Relaxed structures from a DFT study of the gas-phase protolysis AlH(CH3)2 + CH3SH → AlH(CH3S)(CH3) + CH4

They can include metastable forms and fragments. Learned potentials proposed many of the starting structures.

A free molecule (1 Al, 2 C, 7 H and 1 S atoms, singlet), relaxed in ωB97X-D3(BJ):
11
pbc="F F F"
Al 0.64 -0.069 -0.296
C 2.418 -0.245 0.466
H 2.409 -0.221 1.567
H 2.889 -1.192 0.152
H 3.079 0.567 0.115
C -2.454 0.253 -0.124
H -3.15 -0.577 0.059
H -2.98 1.203 0.046
H -2.119 0.214 -1.169
S -1.058 0.129 1.036
H 0.326 -0.063 -1.852

The reactants' complex (1 Al, 3 C, 11 H and 1 S atoms, singlet), relaxed in ωB97X-D3(BJ):
16
pbc="F F F"
Al 0.477 -0.203 -0.801
C 2.392 0.24 -0.829
H 3.023 -0.582 -0.451
H 2.623 1.14 -0.232
H 2.73 0.453 -1.859
C -0.819 1.259 -1.074
H -0.57 2.152 -0.473
H -0.805 1.584 -2.13
H -1.865 0.987 -0.851
H 0.016 -1.684 -1.228
C -1.567 -1.225 1.581
H -1.528 -2.229 1.14
H -1.982 -1.281 2.596
H -2.175 -0.577 0.939
S 0.141 -0.646 1.632
H -0.091 0.613 2.039
